HfZr2Al [No. 123]
functional: GGA-PBE
calculated band gap: 0.0 eV

HfNI [Pmmn]
functional: HSE
calculated band gap: 2.6 eV

Pb2ThS4 [I-42d]
functional: HSE06 with spin-orbit coupling
calculated band gap: 1.7 eV

Na3HO [No. 166]
functional: HSE
calculated band gap: 3.9 eV

Cs2LiTlF6 [P-3m1]
functional: HSE
calculated band gap: 5.7 eV

Li2WO4 [I-4]
functional: r²SCAN
calculated band gap: 5.4 eV
measured: Li2WO4 (R-3): optical gap 3.5 eV (indirect-transition Tauc fit, Kubelka-Munk Tauc plot)

K3NaAu2As2 [P21/m]
functional: r2SCAN+rVV10
calculated band gap: 1.1 eV

Ga4SnTeSe3 [No. 62]
functional: HSE
calculated band gap: 1.8 eV